Ba4TiSb4 (P-43n) by the study of doping limits (r²SCAN+rVV10, against HSE06's band edges) => n-type Fermi-level pinning position below the conduction band edge 0.12 eV, EF − EV at the p-type doping limit 0.22 eV